Simulation summary

[TASK] O-vacancy defect near the interface of an amorphous HfO₂ film on amorphous InGaZn₄O₇, 0.6 Å from interface 1 in a-InGaZn₄O₇, coordinated by 1 Ga, 1 Hf and 1 Zn (remark: one site in one model; shallow levels aren't counted; a nearby site is lower; a lower state of another sort isn't counted; includes a wider rearrangement of the stack; a lower structure may be missing): most stable defect charge state with the Fermi energy at the amorphous InGaZn₄O₇ valence-band edge = 2 e, charge state of lowest formation energy at the conduction band minimum of amorphous InGaZn₄O₇ = 0.00 e
[hybrid DFT (HSE06)] interstitial O near the interface of amorphous Al2O3 on amorphous InGaZn4O7, 0.6 Å into the amorphous InGaZn4O7 from interface 2, bonded to 1 In + 1 O + 1 Zn at charge 0, bonded to 1 Al + 2 In + 1 Zn at charge -2 (remark: one site in one model; shallow levels aren't counted): most stable defect charge state with the Fermi energy at the amorphous InGaZn₄O₇ valence-band edge = 0.00 e, charge state of lowest formation energy at the conduction band minimum of amorphous InGaZn₄O₇ = -2 e